H diffusion along the Σ13 (431)[1̄11] symmetric tilt grain boundary in bcc Mo; r2SCAN (remark: this method missed its lab check); diffusion activation energy along [1̄11], including any defect formation 0.26 eV; diffusion activation energy along [25̄7], including any defect formation 0.80 eV; activation energy in the easiest direction minus the bulk value 0.09 eV; activation energy in the easiest direction minus the bulk value, plus the segregation energy -0.69 eV
Zr in fcc Cu: grain-boundary diffusion, Σ9 (221)[11̄0] symmetric tilt; PBEsol (remark: the same calculation in r2SCAN missed its lab check); diffusion activation energy along [11̄0], including any defect formation 0.99 eV
F diffusion along the Σ3(112)[11̄0] symmetric tilt GB in fcc Ir; r2SCAN (remark: this method missed its lab check); diffusion activation energy along [11̄0], including any defect formation 2.13 eV; diffusion activation energy along [111̄], including any defect formation 3.26 eV; activation energy in the easiest direction minus the bulk value -0.81 eV; activation energy in the easiest direction minus the bulk value, plus the segregation energy -2.25 eV
Zr diffusion along the (11-22)[1-100] symmetric tilt grain boundary in hcp Ru; PBEsol (remark: the same calculation in r2SCAN missed its lab check); diffusion activation energy along [11̄00], including any defect formation 4.43 eV; diffusion activation energy along [112̄3̄], including any defect formation 3.84 eV; activation energy in the easiest direction minus the bulk value -1.18 eV; activation energy in the easiest direction minus the bulk value, plus the segregation energy -1.78 eV